Relaxed structures from a DFT study of an As vacancy near the interface of pseudomorphic Al0.25Ga0.75As on GaAs(001)

They can include metastable forms and reference structures, such as a clean host or a free molecule. Learned potentials proposed many of the starting structures, and made any amorphous part.

A periodic cell (Al12As95Ga84, charge -2, net moment 1 μB), relaxed in r2SCAN:
191
Lattice="11.3359 0 0 0 11.3359 0 0 0 34.0223" pbc="T T T"
As 1.405 1.407 0.703
As 7.074 1.407 0.7
As 4.246 4.247 0.701
As 9.915 4.248 0.702
As 1.407 7.074 0.7
As 7.075 7.075 0.702
As 4.246 9.914 0.704
As 9.914 9.916 0.7
Ga 5.653 2.82 2.131
Ga 11.321 2.822 2.135
Ga 2.821 5.655 2.132
Ga 8.489 5.656 2.134
Ga 5.655 8.488 2.135
Ga 11.323 8.489 2.128
Ga 2.817 11.321 2.135
Ga 8.488 11.323 2.132
As 4.235 1.401 3.54
As 9.902 1.402 3.544
As 1.402 4.238 3.543
As 7.068 4.236 3.541
As 4.236 7.067 3.544
As 9.907 7.073 3.541
As 1.397 9.9 3.544
As 7.07 9.906 3.543
Ga 2.811 2.81 4.973
Ga 8.475 2.812 4.975
Ga 5.645 5.642 4.975
Ga 11.318 5.653 4.974
Ga 2.812 8.478 4.975
Ga 8.486 8.485 4.973
Ga 5.643 11.314 4.974
Ga 11.311 11.314 4.976
As 1.396 1.388 6.378
As 7.052 1.397 6.384
As 4.23 4.219 6.384
As 9.897 4.231 6.372
As 1.399 7.058 6.39
As 7.064 7.064 6.372
As 4.221 9.899 6.378
As 9.891 9.902 6.39
Ga 5.623 2.79 7.836
Ga 11.305 2.802 7.802
Ga 2.808 5.622 7.825
Ga 8.476 5.643 7.803
Ga 5.636 8.472 7.802
Ga 11.329 8.495 7.819
Ga 2.806 11.309 7.829
Ga 8.455 11.31 7.825
As 9.883 1.397 9.21
As 1.402 4.176 9.221
As 7.057 4.224 9.212
As 4.23 7.05 9.21
As 9.896 7.063 9.195
As 1.397 9.9 9.241
As 7.009 9.904 9.221
As 4.211 1.378 9.254
Ga 8.458 2.798 10.649
Ga 5.631 5.625 10.649
Ga 11.319 5.623 10.6
Ga 8.457 8.486 10.6
Ga 0.011 0.051 10.672
Ga 2.737 2.714 10.735
Ga 2.884 8.514 10.673
Ga 5.546 11.24 10.735
As 9.897 4.234 12.025
As 1.405 7.038 11.972
As 7.067 7.063 12.025
As 9.872 9.908 11.972
As 7.027 1.389 12.053
As 4.222 4.194 12.053
As 1.47 1.229 12.216
As 4.062 9.973 12.216
Ga 0.044 8.546 13.345
Ga 0.032 2.799 13.391
Ga 2.818 5.659 13.439
Ga 5.632 8.534 13.391
Ga 8.492 11.32 13.439
Ga 5.571 2.738 13.541
Ga 8.499 5.666 13.455
As 4.072 1.24 14.745
As 9.908 1.453 14.838
As 7.068 4.234 14.838
As 4.285 7.076 14.838
As 9.948 7.116 14.808
Ga 1.393 9.894 14.813
As 1.424 4.231 14.859
As 7.066 9.926 14.859
Ga 0.1 0.114 16.228
Ga 5.639 0.105 16.204
Ga 2.938 2.806 16.207
Ga 0.035 5.707 16.229
Ga 8.541 8.539 16.233
Ga 2.947 8.602 16.233
Ga 8.512 2.868 16.276
Ga 5.701 5.678 16.272
As 1.469 7.148 17.635
As 9.986 9.976 17.634
As 7.106 1.436 17.683
As 1.462 1.498 17.709
As 4.272 4.276 17.683
As 9.955 4.294 17.675
As 7.124 7.118 17.675
As 4.335 9.969 17.709
Ga 2.861 0.028 19.081
Ga 8.548 0.03 19.07
Ga 0.035 2.89 19.106
Ga 5.695 2.861 19.088
Ga 2.863 5.714 19.07
Ga 8.531 5.698 19.088
Ga 0.034 8.537 19.058
Ga 5.722 8.537 19.106
As 4.277 1.445 20.526
As 9.95 1.452 20.52
As 1.452 4.306 20.533
As 7.113 4.278 20.524
As 4.282 7.118 20.52
As 9.954 7.122 20.511
As 1.443 9.944 20.517
As 7.141 9.952 20.532
Al 0.027 0.026 21.924
Al 5.699 0.026 21.925
Ga 2.861 2.865 21.933
Ga 8.526 2.857 21.934
Al 0.025 5.707 21.932
Al 5.691 5.693 21.927
Ga 2.859 8.53 21.93
Ga 8.541 8.528 21.939
As 1.437 1.44 23.358
As 7.105 1.438 23.364
As 4.279 4.28 23.364
As 9.946 4.281 23.358
As 1.438 7.113 23.366
As 7.108 7.106 23.358
As 4.28 9.947 23.358
As 9.953 9.949 23.367
Ga 2.855 0.022 24.772
Ga 8.521 0.019 24.776
Ga 0.018 2.854 24.773
Ga 5.687 2.853 24.777
Ga 2.852 5.689 24.776
Ga 8.52 5.687 24.774
Ga 0.023 8.526 24.782
Ga 5.688 8.521 24.772
As 4.267 1.436 26.206
As 9.935 1.437 26.205
As 1.434 4.267 26.205
As 7.103 4.268 26.206
As 4.268 7.104 26.205
As 9.935 7.104 26.205
As 1.439 9.94 26.208
As 7.103 9.935 26.204
Al 0.011 0.013 27.616
Al 5.679 0.011 27.615
Ga 2.844 2.845 27.625
Ga 8.513 2.845 27.625
Al 0.01 5.679 27.615
Al 5.679 5.679 27.616
Ga 2.847 8.514 27.626
Ga 8.512 8.513 27.625
As 1.422 1.424 29.044
As 7.09 1.422 29.043
As 4.263 4.264 29.043
As 9.932 4.265 29.043
As 1.422 7.091 29.042
As 7.09 7.091 29.043
As 4.265 9.933 29.044
As 9.932 9.933 29.042
Ga 2.837 0.004 30.465
Ga 8.504 0.004 30.465
Ga 0.003 2.838 30.465
Ga 5.67 2.837 30.465
Ga 2.836 5.671 30.465
Ga 8.505 5.672 30.465
Ga 0.003 8.506 30.464
Ga 5.671 8.505 30.465
As 4.25 1.419 31.887
As 9.919 1.42 31.886
As 1.419 4.251 31.886
As 7.087 4.252 31.886
As 4.251 7.087 31.886
As 9.919 7.088 31.886
As 1.419 9.92 31.886
As 7.086 9.92 31.886
Ga 2.827 2.828 33.316
Ga 8.496 2.829 33.315
Al 5.662 5.663 33.304
Al 11.33 5.663 33.304
Ga 2.829 8.497 33.314
Ga 8.496 8.497 33.314
Al 5.661 11.33 33.305
Al 11.33 11.332 33.304

A periodic cell (Al12As95Ga84, charge -2, net moment 1 μB), relaxed in r2SCAN:
191
Lattice="11.3359 0 0 0 11.3359 0 0 0 34.0223" pbc="T T T"
As 1.412 1.415 0.699
As 7.083 1.414 0.7
As 4.254 4.256 0.7
As 9.922 4.254 0.7
As 1.415 7.082 0.699
As 7.081 7.083 0.7
As 4.254 9.921 0.699
As 9.921 9.924 0.699
Ga 8.502 0.001 2.131
Ga -0.001 2.834 2.131
Ga 5.668 2.835 2.128
Ga 2.834 5.669 2.131
Ga 8.502 5.668 2.128
Ga 0.002 8.505 2.126
Ga 5.668 8.502 2.131
Ga 2.832 11.334 2.126
As 4.25 1.415 3.535
As 9.92 1.416 3.543
As 1.417 4.252 3.541
As 7.084 4.252 3.539
As 4.251 7.086 3.543
As 9.921 7.087 3.535
As 1.416 9.92 3.54
As 7.085 9.92 3.541
Ga 0.001 -0.001 4.974
Ga 5.663 0 4.967
Ga 2.834 2.829 4.967
Ga 8.501 2.835 4.97
Ga 0 5.673 4.967
Ga 5.669 5.668 4.971
Ga 2.833 8.504 4.973
Ga 8.507 8.502 4.967
As 1.419 1.417 6.381
As 7.078 1.418 6.373
As 4.252 4.244 6.373
As 9.919 4.258 6.373
As 1.415 7.086 6.381
As 7.092 7.085 6.373
As 4.25 9.921 6.381
As 9.92 9.917 6.381
Ga 0.002 2.846 7.805
Ga 5.666 2.831 7.814
Ga 2.832 5.656 7.805
Ga 8.505 5.671 7.814
Ga 0.003 8.504 7.822
Ga 5.68 8.504 7.805
Ga 2.832 11.334 7.822
Ga 8.49 11.334 7.805
As 4.254 1.42 9.227
As 9.898 1.438 9.19
As 1.417 4.251 9.224
As 7.085 4.251 9.22
As 4.272 7.064 9.19
As 9.916 7.082 9.227
As 1.417 9.919 9.226
As 7.085 9.919 9.224
Ga 11.303 0.033 10.622
Ga 2.867 8.469 10.622
Ga 2.826 2.824 10.669
Ga 8.497 2.839 10.661
Ga 0.008 5.678 10.668
Ga 5.673 5.663 10.661
Ga 8.512 8.51 10.669
Ga 5.658 11.328 10.669
As 1.419 1.38 12.045
As 1.415 7.121 12.045
As 4.214 9.921 12.045
As 9.955 9.917 12.045
As 7.089 1.415 12.075
As 9.922 4.247 12.075
As 4.249 4.255 12.075
As 7.081 7.088 12.074
Ga 0.007 2.781 13.468
Ga 5.616 2.782 13.509
Ga 2.827 5.721 13.469
Ga 8.554 5.72 13.509
Ga 5.614 8.509 13.469
Ga 0.404 8.905 13.542
Ga 2.428 10.93 13.543
Ga 8.555 11.329 13.469
As 4.108 1.275 14.773
As 10.06 7.228 14.773
As 10.101 1.235 14.932
As 1.418 4.25 14.862
As 7.085 4.251 14.865
As 4.068 7.269 14.932
As 7.085 9.919 14.862
Ga 5.617 0.013 16.231
Ga 2.847 2.783 16.235
Ga 5.599 5.737 16.248
Ga 11.323 5.719 16.231
Ga 8.553 8.49 16.235
Ga 8.57 2.765 16.251
Ga 2.403 8.932 16.296
Ga 0.43 10.906 16.292
As 1.432 1.39 17.69
As 7.078 1.405 17.66
As 4.241 4.248 17.66
As 9.931 4.258 17.66
As 1.397 7.109 17.691
As 7.087 7.095 17.66
As 4.227 9.939 17.69
As 9.946 9.904 17.69
Ga 2.874 0.041 19.125
Ga 0.001 2.826 19.068
Ga 5.677 2.844 19.07
Ga 2.832 5.676 19.069
Ga 8.491 5.658 19.07
Ga 5.658 8.504 19.069
Ga 11.294 8.462 19.125
Ga 8.509 11.334 19.068
As 9.916 1.419 20.514
As 1.417 4.251 20.513
As 7.085 4.25 20.52
As 4.25 7.085 20.515
As 1.417 9.918 20.514
As 7.084 9.918 20.513
As 4.277 1.447 20.553
As 9.888 7.058 20.553
Al 5.681 0.001 21.933
Ga 2.834 2.849 21.94
Ga 8.504 2.831 21.931
Al 5.665 5.671 21.924
Al 11.334 5.655 21.933
Ga 2.829 8.507 21.924
Ga 8.486 8.502 21.94
Al 0.003 11.333 21.919
As 1.412 1.415 23.358
As 7.088 1.415 23.368
As 9.921 4.248 23.368
As 4.255 4.263 23.368
As 1.413 7.081 23.358
As 7.072 7.081 23.369
As 4.254 9.922 23.358
As 9.92 9.924 23.357
Ga 2.833 0 24.77
Ga 8.507 -0.001 24.778
Ga 0 2.829 24.778
Ga 5.668 2.835 24.775
Ga 2.832 5.674 24.778
Ga 8.5 5.668 24.775
Ga -0.001 8.503 24.77
Ga 5.661 8.504 24.778
As 4.248 1.418 26.203
As 9.919 1.416 26.211
As 1.417 4.25 26.205
As 7.085 4.251 26.207
As 4.246 7.089 26.211
As 9.917 7.087 26.203
As 1.417 9.919 26.204
As 7.085 9.919 26.205
Al 5.667 0.001 27.613
Ga 2.834 2.835 27.622
Ga 8.501 2.835 27.625
Al 5.667 5.669 27.616
Al 11.335 5.669 27.613
Ga 2.83 8.505 27.626
Ga 8.501 8.502 27.622
Al 0.002 11.334 27.617
As 1.414 1.414 29.043
As 7.08 1.414 29.043
As 4.254 4.255 29.043
As 9.922 4.256 29.042
As 1.411 7.082 29.043
As 7.081 7.082 29.043
As 4.254 9.925 29.043
As 9.922 9.922 29.043
Ga 2.834 0.002 30.465
Ga 8.501 0 30.462
Ga 0 2.835 30.462
Ga 5.667 2.835 30.464
Ga 2.833 5.669 30.462
Ga 8.501 5.669 30.463
Ga 5.667 8.503 30.462
Ga 11.334 8.502 30.465
As 4.25 1.419 31.887
As 9.917 1.419 31.884
As 1.417 4.251 31.885
As 7.085 4.251 31.885
As 4.25 7.086 31.883
As 9.917 7.086 31.887
As 1.417 9.919 31.885
As 7.085 9.919 31.885
Al -0.001 0.002 33.301
Al 5.668 0.001 33.303
Ga 2.833 2.835 33.312
Ga 8.502 2.834 33.311
Al 0 5.668 33.303
Al 5.667 5.669 33.302
Ga 2.835 8.502 33.311
Ga 8.501 8.503 33.312

A periodic cell (Al12As95Ga84, charge -1), relaxed in r2SCAN:
191
Lattice="11.3359 0 0 0 11.3359 0 0 0 34.0223" pbc="T T T"
As 1.416 1.413 0.714
As 7.082 1.417 0.712
As 4.255 4.255 0.711
As 9.922 4.256 0.711
As 1.413 7.086 0.714
As 7.084 7.082 0.712
As 4.255 9.923 0.712
As 9.923 9.924 0.712
Ga 8.502 0.003 2.14
Ga 0.001 2.836 2.14
Ga 5.669 2.836 2.144
Ga 2.835 5.669 2.14
Ga 8.503 5.669 2.144
Ga 0 8.507 2.146
Ga 5.669 8.502 2.14
Ga 2.835 11.334 2.146
As 4.253 1.417 3.564
As 9.919 1.42 3.56
As 1.417 4.253 3.559
As 7.085 4.253 3.566
As 4.254 7.084 3.56
As 9.92 7.086 3.564
As 1.417 9.921 3.572
As 7.085 9.921 3.558
Ga 0.001 0.013 4.996
Ga 2.831 2.834 4.99
Ga 8.505 2.834 4.994
Ga 0.004 5.67 4.99
Ga 5.667 5.67 4.994
Ga 2.834 8.49 4.995
Ga 8.501 8.506 4.989
Ga 5.67 11.334 4.99
As 1.409 1.438 6.421
As 7.091 1.411 6.41
As 4.247 4.249 6.409
As 9.925 4.254 6.409
As 1.427 7.065 6.421
As 7.08 7.093 6.41
As 4.245 9.921 6.403
As 9.927 9.918 6.402
Ga 5.662 2.826 7.828
Ga 8.509 5.676 7.828
Ga 0.016 8.506 7.831
Ga 5.653 8.505 7.839
Ga 2.819 11.332 7.831
Ga 8.518 11.333 7.839
Ga 0.006 2.868 7.872
Ga 2.829 5.634 7.872
As 4.229 1.416 9.24
As 7.085 4.251 9.224
As 9.942 7.086 9.24
As 7.086 9.919 9.241
As 9.945 1.411 9.26
As 4.226 7.091 9.259
As 1.417 9.919 9.259
As 1.417 4.251 9.351
Ga 5.65 0.005 10.648
Ga 8.516 2.846 10.644
Ga 5.653 5.655 10.644
Ga 8.521 8.497 10.649
Ga 0.024 0.003 10.72
Ga 2.81 8.498 10.719
Ga 2.808 2.733 10.767
Ga 0.026 5.767 10.768
As 7.042 1.46 12.026
As 7.127 7.041 12.026
As 9.96 4.228 12.068
As 4.209 4.274 12.067
As 4.28 9.901 12.076
As 9.89 9.936 12.078
As 1.501 1.211 12.265
As 1.332 7.291 12.265
Ga 8.443 0.036 13.419
Ga 5.725 8.464 13.418
Ga 0.04 2.774 13.47
Ga 5.639 2.857 13.464
Ga 8.529 5.643 13.464
Ga 2.792 5.725 13.47
Ga 11.251 8.896 13.891
Ga 2.918 10.94 13.887
As 9.903 1.382 14.839
As 4.262 7.12 14.838
As 4.281 1.413 14.884
As 1.416 4.25 14.874
As 7.084 4.25 14.865
As 9.884 7.089 14.885
As 7.084 9.918 14.867
Ga 2.911 8.947 15.859
Ga 11.256 10.89 15.859
Ga 5.721 0.046 16.3
Ga 2.794 2.768 16.274
Ga 8.535 2.841 16.277
Ga 0.036 5.732 16.271
Ga 5.631 5.659 16.274
Ga 8.445 8.455 16.304
As 1.317 1.202 17.472
As 1.509 7.294 17.473
As 7.12 1.455 17.709
As 4.209 4.236 17.665
As 9.96 4.269 17.665
As 7.042 7.042 17.71
As 9.888 9.888 17.664
As 4.28 9.953 17.665
Ga 2.801 0.01 19.02
Ga 0.018 2.734 18.972
Ga 2.809 5.766 18.973
Ga 0.028 8.491 19.02
Ga 8.52 0.007 19.087
Ga 5.65 2.852 19.093
Ga 8.516 5.65 19.093
Ga 5.645 8.493 19.088
As 1.414 4.247 20.388
As 4.222 1.414 20.48
As 9.938 1.416 20.502
As 7.085 4.25 20.517
As 4.224 7.087 20.502
As 9.94 7.09 20.482
As 1.415 9.918 20.484
As 7.085 9.917 20.495
Al 5.653 0.001 21.895
Ga 8.508 2.828 21.92
Ga 2.826 2.868 21.873
Al 0.005 5.636 21.865
Al 5.659 5.675 21.91
Ga 2.817 8.509 21.917
Ga 8.514 8.503 21.905
Al 0.013 11.331 21.908
As 1.419 1.434 23.321
As 7.076 1.406 23.331
As 4.248 4.257 23.333
As 9.928 4.255 23.333
As 1.404 7.061 23.321
As 7.084 7.088 23.331
As 4.249 9.924 23.337
As 9.927 9.923 23.338
Ga 2.834 0.014 24.749
Ga 11.335 8.489 24.749
Ga 0.002 2.834 24.755
Ga 5.665 2.834 24.751
Ga 2.83 5.67 24.755
Ga 8.503 5.67 24.751
Ga 5.669 8.507 24.755
Ga 8.5 11.333 24.756
As 4.25 1.421 26.188
As 9.917 1.418 26.183
As 1.417 4.251 26.188
As 7.085 4.25 26.18
As 4.25 7.088 26.183
As 9.916 7.085 26.188
As 1.417 9.918 26.174
As 7.085 9.919 26.189
Al 5.668 0.002 27.603
Ga 2.834 2.836 27.613
Ga 8.502 2.835 27.609
Al 0 5.668 27.603
Al 5.668 5.669 27.599
Ga 2.834 8.507 27.607
Ga 8.502 8.502 27.614
Al 0 11.334 27.596
As 1.412 1.412 29.031
As 7.082 1.415 29.033
As 4.256 4.257 29.033
As 9.922 4.255 29.033
As 1.414 7.084 29.031
As 7.08 7.081 29.033
As 4.255 9.924 29.033
As 9.924 9.924 29.032
Ga 2.833 0.001 30.458
Ga 8.503 0.002 30.459
Ga 0 2.834 30.458
Ga 5.668 2.836 30.459
Ga 2.834 5.671 30.458
Ga 8.502 5.669 30.459
Ga 0.001 8.504 30.458
Ga 5.668 8.503 30.459
As 4.25 1.419 31.885
As 9.919 1.419 31.887
As 1.418 4.252 31.886
As 7.086 4.252 31.886
As 4.25 7.087 31.887
As 9.919 7.087 31.885
As 1.418 9.92 31.886
As 7.086 9.92 31.886
Al 0.001 0.002 33.307
Al 5.668 0.002 33.307
Ga 2.835 2.834 33.316
Ga 8.502 2.836 33.316
Al 0.001 5.671 33.307
Al 5.669 5.669 33.307
Ga 2.834 8.504 33.316
Ga 8.503 8.503 33.316

A periodic cell (Al12As95Ga84, net moment 1 μB), relaxed in r2SCAN:
191
Lattice="11.3359 0 0 0 11.3359 0 0 0 34.0223" pbc="T T T"
As 1.424 1.402 0.708
As 7.091 1.405 0.705
As 4.263 4.243 0.706
As 9.93 4.244 0.706
As 1.423 7.072 0.706
As 7.091 7.071 0.706
As 4.262 9.911 0.706
As 9.932 9.911 0.707
Ga 0.009 2.822 2.129
Ga 5.678 2.822 2.131
Ga 2.843 5.655 2.129
Ga 8.511 5.655 2.132
Ga 0.012 8.489 2.132
Ga 5.678 8.49 2.129
Ga 2.844 11.321 2.134
Ga 8.511 11.324 2.129
As 9.932 1.401 3.549
As 1.43 4.235 3.547
As 4.266 7.067 3.548
As 7.098 9.903 3.547
As 4.266 1.399 3.551
As 7.099 4.234 3.553
As 9.934 7.067 3.551
As 1.433 9.898 3.557
Ga 2.847 2.814 4.967
Ga 8.517 2.814 4.975
Ga 0.016 5.648 4.972
Ga 5.681 5.65 4.972
Ga 2.854 8.475 4.979
Ga 8.518 8.486 4.967
Ga 0.013 11.319 4.97
Ga 5.684 11.316 4.972
As 1.434 1.396 6.388
As 7.106 1.39 6.395
As 4.266 4.226 6.388
As 9.942 4.226 6.394
As 1.439 7.05 6.398
As 7.104 7.066 6.387
As 4.277 9.894 6.395
As 9.936 9.897 6.389
Ga 0.022 2.807 7.82
Ga 5.682 2.807 7.806
Ga 2.85 5.622 7.827
Ga 8.523 5.649 7.804
Ga 0.026 8.482 7.805
Ga 5.702 8.48 7.821
Ga 2.848 11.306 7.805
Ga 8.524 11.308 7.822
As 4.265 1.383 9.223
As 9.953 1.379 9.242
As 7.108 4.223 9.213
As 4.268 7.061 9.22
As 9.948 7.063 9.219
As 1.433 9.898 9.229
As 1.443 4.193 9.266
As 7.125 9.889 9.258
Ga 8.526 2.806 10.63
Ga 5.688 5.639 10.622
Ga 0.019 5.651 10.644
Ga 2.853 8.478 10.64
Ga 5.675 11.313 10.648
Ga 2.846 2.736 10.699
Ga 8.579 8.481 10.679
Ga 0.03 11.304 10.686
As 7.109 1.39 12.047
As 4.273 4.213 12.035
As 9.947 4.216 12.048
As 7.122 7.051 12.03
As 1.434 7.078 12.062
As 4.255 9.892 12.066
As 1.474 1.271 12.182
As 10.028 9.865 12.15
Ga 2.869 5.652 13.427
Ga 5.69 8.458 13.422
Ga 8.508 11.278 13.449
Ga 0.061 2.817 13.452
Ga 5.682 2.809 13.452
Ga 8.524 5.643 13.45
Ga 0.186 8.501 13.673
Ga 2.838 11.09 13.727
As 9.887 1.446 14.832
As 4.187 7.153 14.832
As 4.261 1.414 14.877
As 1.417 4.279 14.866
As 7.051 4.28 14.858
As 9.913 7.071 14.873
As 7.054 9.919 14.865
Ga 2.54 8.872 15.718
Ga 2.846 2.865 16.244
Ga 8.471 8.492 16.242
Ga 5.647 0.011 16.309
Ga 8.465 2.879 16.297
Ga 0.003 5.705 16.303
Ga 5.612 5.727 16.265
Ga 11.11 0.225 16.495
As 1.455 7.254 17.518
As 4.116 9.898 17.545
As 7.07 1.438 17.699
As 1.441 1.458 17.706
As 4.232 4.286 17.682
As 9.91 4.278 17.694
As 7.054 7.105 17.683
As 9.877 9.896 17.707
Ga 2.804 5.78 19.008
Ga 5.575 8.534 19.023
Ga 8.468 0.033 19.127
Ga 5.647 2.866 19.105
Ga 11.309 2.875 19.125
Ga 8.479 5.692 19.104
Ga 0.033 8.495 19.074
Ga 2.847 11.312 19.082
As 4.227 1.436 20.505
As 9.907 1.437 20.533
As 1.419 4.322 20.475
As 7.071 4.271 20.525
As 4.222 7.118 20.502
As 9.909 7.115 20.502
As 1.404 9.937 20.517
As 7.027 9.925 20.483
Al 5.647 0.023 21.923
Al 11.327 0.015 21.936
Ga 2.817 2.875 21.913
Al 5.645 5.696 21.919
Al 11.319 5.693 21.921
Ga 2.817 8.524 21.941
Ga 8.472 8.524 21.915
Ga 8.485 2.856 21.952
As 1.405 1.444 23.342
As 4.241 4.276 23.346
As 7.066 7.1 23.345
As 9.9 9.937 23.344
As 7.066 1.425 23.354
As 9.915 4.276 23.352
As 1.399 7.097 23.353
As 4.243 9.941 23.353
Ga 2.824 0.024 24.77
Ga 8.489 0.013 24.776
Ga 5.653 2.851 24.772
Ga 11.327 2.851 24.775
Ga 2.821 5.683 24.775
Ga 8.489 5.686 24.771
Ga 5.658 8.519 24.774
Ga 11.317 8.516 24.77
As 4.242 1.431 26.198
As 9.91 1.429 26.195
As 1.411 4.261 26.2
As 7.078 4.261 26.194
As 4.242 7.097 26.195
As 9.908 7.097 26.198
As 1.407 9.932 26.188
As 7.079 9.928 26.2
Al 5.661 0.01 27.613
Al 11.329 0.009 27.611
Ga 2.827 2.843 27.627
Ga 8.495 2.843 27.622
Al 5.661 5.677 27.612
Al 11.328 5.677 27.613
Ga 2.825 8.514 27.619
Ga 8.495 8.511 27.627
As 1.41 1.416 29.039
As 7.079 1.417 29.038
As 4.254 4.26 29.039
As 9.92 4.259 29.038
As 1.411 7.087 29.037
As 7.078 7.084 29.039
As 4.252 9.927 29.037
As 9.921 9.928 29.039
Ga 2.832 0.001 30.463
Ga 8.501 0.002 30.463
Ga 5.667 2.836 30.463
Ga 11.334 2.836 30.463
Ga 2.832 5.671 30.462
Ga 8.5 5.67 30.463
Ga -0.001 8.504 30.463
Ga 5.666 8.504 30.462
As 4.253 1.415 31.885
As 9.921 1.415 31.886
As 1.421 4.247 31.886
As 7.089 4.247 31.886
As 4.253 7.083 31.886
As 9.921 7.083 31.885
As 1.421 9.915 31.886
As 7.089 9.915 31.886
Ga 2.838 2.828 33.312
Ga 8.506 2.829 33.312
Al 0.004 5.663 33.303
Al 5.672 5.663 33.303
Ga 2.838 8.497 33.312
Ga 8.507 8.497 33.312
Al 0.004 11.331 33.304
Al 5.672 11.331 33.303

A periodic cell (Al12As95Ga84, net moment 1 μB), relaxed in r2SCAN:
191
Lattice="11.3359 0 0 0 11.3359 0 0 0 34.0223" pbc="T T T"
As 1.413 1.414 0.704
As 7.082 1.416 0.703
As 4.254 4.255 0.703
As 9.921 4.255 0.703
As 1.416 7.085 0.704
As 7.082 7.083 0.703
As 4.252 9.921 0.703
As 9.923 9.924 0.704
Ga 8.502 0.002 2.125
Ga -0.001 2.835 2.124
Ga 5.668 2.835 2.125
Ga 2.835 5.669 2.125
Ga 8.502 5.669 2.125
Ga 0.003 8.507 2.126
Ga 5.668 8.502 2.124
Ga 2.831 11.334 2.125
As 4.249 1.415 3.538
As 9.919 1.419 3.543
As 1.417 4.253 3.54
As 7.085 4.253 3.544
As 4.253 7.085 3.543
As 9.922 7.089 3.538
As 7.085 9.921 3.54
As 1.417 9.922 3.553
Ga 5.664 0 4.956
Ga 11.333 0.007 4.969
Ga 2.832 2.832 4.955
Ga 8.502 2.836 4.963
Ga 0.003 5.674 4.956
Ga 5.669 5.67 4.964
Ga 2.839 8.5 4.968
Ga 8.507 8.506 4.956
As 1.416 1.426 6.384
As 7.077 1.417 6.372
As 4.25 4.244 6.372
As 9.921 4.262 6.373
As 1.419 7.082 6.383
As 7.095 7.088 6.373
As 4.259 9.919 6.384
As 9.914 9.922 6.383
Ga 8.485 0.002 7.796
Ga 5.665 2.832 7.796
Ga 0.001 2.857 7.799
Ga 2.835 5.652 7.796
Ga 8.507 5.675 7.798
Ga 0.007 8.51 7.797
Ga 5.69 8.504 7.799
Ga 2.829 11.332 7.796
As 4.247 1.414 9.213
As 9.895 1.444 9.186
As 1.417 4.257 9.242
As 7.085 4.253 9.208
As 4.277 7.062 9.187
As 9.926 7.093 9.215
As 1.418 9.921 9.216
As 7.09 9.921 9.243
Ga 11.304 0.037 10.588
Ga 8.492 2.847 10.637
Ga 5.68 5.66 10.637
Ga 2.869 8.471 10.589
Ga 5.644 0.002 10.651
Ga 2.835 2.812 10.651
Ga 0.001 5.701 10.658
Ga 8.533 8.504 10.658
As 1.388 1.385 12.045
As 4.216 9.892 12.046
As 7.077 1.416 12.051
As 4.249 4.245 12.051
As 9.921 4.263 12.052
As 1.447 7.131 12.054
As 7.095 7.089 12.052
As 9.963 9.952 12.054
Ga 0.003 2.83 13.448
Ga 2.827 5.673 13.448
Ga 5.664 8.509 13.448
Ga 8.507 11.333 13.449
Ga 5.596 2.764 13.472
Ga 8.573 5.741 13.475
Ga 0.402 8.908 13.474
Ga 2.443 10.95 13.453
As 4.078 1.247 14.782
As 7.085 4.25 14.839
As 10.09 7.259 14.783
As 9.956 1.38 14.873
As 1.416 4.25 14.865
As 4.214 7.121 14.87
As 7.087 9.918 14.865
Ga 5.623 0.01 16.229
Ga 2.842 2.788 16.235
Ga 11.321 5.71 16.23
Ga 8.545 8.489 16.236
Ga 8.502 2.831 16.282
Ga 5.666 5.667 16.28
Ga 2.804 8.519 16.341
Ga 0.039 11.284 16.314
As 1.429 1.41 17.696
As 7.06 1.409 17.666
As 4.245 4.23 17.666
As 9.923 4.272 17.666
As 1.391 7.076 17.707
As 7.102 7.087 17.666
As 4.251 9.94 17.701
As 9.916 9.901 17.703
Ga 2.836 0.006 19.13
Ga 8.486 0.01 19.097
Ga 5.666 2.833 19.101
Ga 11.321 2.843 19.093
Ga 2.845 5.65 19.1
Ga 8.5 5.667 19.101
Ga 5.679 8.487 19.096
Ga 11.326 8.497 19.133
As 4.254 1.425 20.538
As 9.909 1.424 20.516
As 1.416 4.244 20.525
As 7.085 4.248 20.522
As 4.253 7.08 20.518
As 9.907 7.078 20.54
As 1.417 9.916 20.538
As 7.083 9.915 20.525
Al 11.329 0.004 21.937
Al 5.668 5.665 21.939
Al 11.335 5.663 21.943
Al 5.668 11.334 21.944
Ga 2.832 2.834 21.958
Ga 8.498 2.835 21.952
Ga 2.837 8.496 21.951
Ga 8.497 8.501 21.958
As 1.407 1.412 23.366
As 7.081 1.412 23.366
As 4.254 4.257 23.367
As 9.921 4.252 23.367
As 1.414 7.078 23.365
As 7.076 7.079 23.368
As 4.255 9.919 23.366
As 9.92 9.926 23.365
Ga 8.501 0 24.79
Ga 5.667 2.833 24.787
Ga 11.333 2.833 24.79
Ga 2.834 5.668 24.79
Ga 8.501 5.667 24.788
Ga 0 8.503 24.784
Ga 5.666 8.5 24.79
Ga 2.83 11.333 24.785
As 4.247 1.417 26.206
As 9.916 1.418 26.211
As 1.417 4.249 26.209
As 7.085 4.249 26.209
As 4.248 7.086 26.211
As 9.917 7.087 26.206
As 1.417 9.917 26.209
As 7.085 9.917 26.209
Al -0.001 -0.001 27.623
Al 5.666 0 27.621
Ga 2.833 2.833 27.633
Ga 8.5 2.834 27.635
Al -0.001 5.669 27.621
Al 5.667 5.667 27.623
Ga 2.833 8.502 27.635
Ga 8.502 8.502 27.633
As 1.412 1.413 29.046
As 7.079 1.413 29.046
As 4.254 4.254 29.045
As 9.922 4.256 29.045
As 1.411 7.08 29.046
As 7.081 7.081 29.045
As 4.254 9.924 29.046
As 9.922 9.923 29.046
Ga 2.833 0 30.468
Ga 8.5 0 30.467
Ga -0.001 2.835 30.467
Ga 5.667 2.834 30.468
Ga 2.833 5.667 30.467
Ga 8.502 5.669 30.468
Ga -0.001 8.502 30.468
Ga 5.668 8.502 30.467
As 4.249 1.418 31.889
As 9.917 1.419 31.887
As 1.417 4.251 31.889
As 7.085 4.25 31.887
As 4.25 7.086 31.887
As 9.918 7.086 31.889
As 1.417 9.918 31.888
As 7.085 9.918 31.889
Al -0.001 0.001 33.301
Al 5.667 0.001 33.304
Ga 2.833 2.834 33.312
Ga 8.501 2.835 33.31
Al 0 5.67 33.304
Al 5.668 5.669 33.302
Ga 2.834 8.502 33.31
Ga 8.502 8.503 33.312
